Calculated properties

- Hg2Zn2S3Te [Pm, monoclinic], Ga_Zn defect (site 2 of 4), substitution level 1/8: HSE06 computed E_gap (HOMO-LUMO) 0.000 eV
- Cs2NiP2S6 [P21/c], Rb substituting for Cs, 1 in 8: LDA computed E_gap (HOMO-LUMO) 0.260 eV